{"compound": "tetragonal SrTiO3", "space_group": "I4/mcm", "system": "Tc on Ti's site, charge +2, spin 1/2, about C1 symmetry, nucleus: Tc with 6 O at 1.82 to 1.98 Å, part of the defect and with the most spin", "method": "PBEsol on HSE06 geometries", "remark": "transition-metal guests' couplings missed their lab check; some of the distortion may be the host's own; the orbital term is left out, and may be large", "⁹⁹Tc dipolar hyperfine constant b (A∥ = a + 2b) [MHz]": -113}